DFT results

| crystal | case | functional | remark | net growth per cycle (GPC) of Ru at 100 °C [atoms/nm²] |
|---|---|---|---|---|
| thermal ALD of Ru on Ru(10-15) from Ru(trimethylenemethane)(CO)3, followed by O3 | doses: 10 Pa for 2 s then 100 Pa for 10 s, with 5 s purges, tmm: trimethylenemethane | a mean-field microkinetic model on RPBE//rev-vdW-DF2 (worse than guessing on published processes) | this model missed its lab check; every site acts as a step edge in the model; the precursor already loosens a ligand as it lands; the model has no sink for the precursor's carbon, so any that stays limits growth; saturation is unsure, as dense layers rebuild the surface; no growth of Ru, with solid RuO2 favoured; that may be false, as this functional puts deposition too far uphill | 0.00 |